Simulation summary

trigonal AsI4P3Te4 [No. 156] was studied in LDA+SOC (remark: doubtful: it includes the strain energy of another functional's geometry), where its energy relative to the composition-weighted average of TeAsI and TePI in their P3m1 forms equals 1.904 meV per atom.